We ran harmonic transition-state theory on RPBE//rev-vdW-DF2 on the elementary step Si(CH3)2(CHCH2)* → Si(CH3)(CHCH2)* + CH3* on θ-CuAl2(001) with Al termination and found that its log10 of the rate constant of the forward reaction in s⁻¹ at 200 °C is 2.3, its log10 of the rate constant of the forward reaction in s⁻¹ at 300 °C is 4.2, its log10 of the rate constant of the forward reaction in s⁻¹ at 400 °C is 5.5 and its log10(k_rev/s⁻¹) at 300 °C, per site at unit coverages is 1.8.
When a Zn atom (bonded to 4 O; 3.84 Å from the defect) at an O vacancy (charge 0; the missing O was bonded to 2 Ga and 3 Zn; nearest metals Zn at 1.7 Å, Ga at 1.7 Å, Ga at 2.3 Å, Zn at 2.4 Å and Zn at 2.5 Å) in underdense amorphous InGaZnO4 of density 5.53 g/cm³ is calculated with HSE06 on r2SCAN geometries (remark: such values missed their lab check; a learned potential made the glass; the sign means little, as η is near 1), the C_Q(⁶⁷Zn) is 16.9 MHz.
We ran r2SCAN+rVV10 on the ligand transfer F* + SiCl3(CH3) → Cl* + SiFCl2(CH3), which hands Cl to a top Al atom (originally bonded to 3 O and 3 F) on fluorinated α-Al2O3(0001), with 15.3 F per nm² (1.37 nm² cell) (remark: a surface atom is also pulled from its site; the product has a lower form) and found that its length of the newly formed Cl-Al bond in the product is 2.05 angstrom.
We ran binary-encounter-Bethe (BEB) theory on Hartree-Fock orbitals with an ωB97M-V threshold on gaseous Ru(CO)3(NH3) (name: amminetricarbonylruthenium) (remark: not checked against measurements; Hartree-Fock's electronic state may differ from DFT's) and found that its k_ion (Maxwellian electrons, kBT = 2 eV) is 1.1e-15 m³/s, its k_ion (Maxwellian electrons, kBT = 3 eV) is 5.9e-15 m³/s, its k_ion (Maxwellian electrons, kBT = 5 eV) is 2.7e-14 m³/s and its k_ion (Maxwellian electrons, kBT = 10 eV) is 1.2e-13 m³/s.
When O on C's site in 4H-SiC (P63mc) (4H polytype, hexagonal (h) C site, charge +1, 1 unpaired electron, no free-carrier scattering, 1e20 defects/cm³, 300 K, relaxation-time approximation) is calculated with HSE06 (partly with r2SCAN force constants) + T-matrix and Boltzmann transport (remark: the same calculation in r2SCAN missed its lab check on dopants that give free carriers; the defect's scattering is probably a little low; leaves out scattering by the defect's spin or reorientation; from a small supercell, whose images affect the defect strongly), the phonon frequency at 50% cumulative lattice thermal conductivity is 2.7 THz and the cutoff phonon mean free path for 50% accumulation of κ_lat is 1400 nm.
When the reaction Mo(CO)6 → MoC6O6(NH2)* (in which the surface's Si-N bond parts, with what it took from the surface in brackets) at a full inhibitor layer of HCOOH (bound by HCOOH + NH2* → CHO2* + NH3; 4.3 per nm²), less one molecule per cell, on amorphous Si3N4 with 4.3 NH2 and 4.3 NH per nm² (1.16 nm² cell, gas at 10 Pa) is calculated with transition-state theory on ωB97M-V//r2SCAN+rVV10 (remark: not checked against measurements; an unconfirmed saddle; its edge-sharing tetrahedra may be unusually reactive; one patch of a glass that a learned potential made; the slab has a lower form; with estimated vibrations), the log10 of net reaction events per site per second at 150 °C, disregarding competing reactions is -13.3, the log10 of net reaction events per site per second at 250 °C, disregarding competing reactions is -11.1 and the log10 of net reaction events per site per second at 350 °C, disregarding competing reactions is -9.7.
When an ordered monolayer of the thiol C12H26S (R-SH → RS* + H*, R = dodecyl, H* on a surface anion) on bare m-HfO2(001) surface (molecules packed at 3.79 per nm², 1 to a cell) is calculated with rev-vdW-DF2 (remark: this kind of calculation missed its lab check; such tilts were far too large), the tail-group tilt (from surface normal) is 49 deg.
We ran r2SCAN with half a core hole on an O atom (neighbours In at 2.09 Å (which has 5 O), In at 2.11 Å (6 O), In at 2.14 Å (6 O)) in amorphous In-Ga-Zn oxide (In:Ga:Zn = 3:1:1) (defect-free, quenched sample 4, 1 eV broadening, energy scale calibrated to ZnO's measured peak) (remark: such values missed their lab check; a learned potential made the glass) and found that its oxygen K-edge photoabsorption onset (defined by σ reaching 0.25 Mb) is 531.15 eV, its absorption-weighted mean photon energy ⟨E⟩ at the O K edge from 528 to 548 eV is 537.90 eV, its O K-edge XAS peak position (1st of 2 peaks) is 533.2 eV and its energy of the 2nd of 2 peaks in the O K-edge XANES is 537.7 eV.